Calculated properties

## gas-phase reaction IrF6 + H2O2 → Ir(OOH)F5 + HF
ωB97X-D3(BJ) results
Ir–F bond distance (reacting bond, first reactant): 1.83 Å
Mayer bond order in reactant 1 of the Ir–F bond involved in the reaction: 0.96
q_Hirshfeld(Ir) in the first reactant: 0.87 e
length of the reacting H–O bond in the second reactant: 0.97 Å
Mayer bond order of the second reactant's reacting hydrogen–oxygen bond: 0.98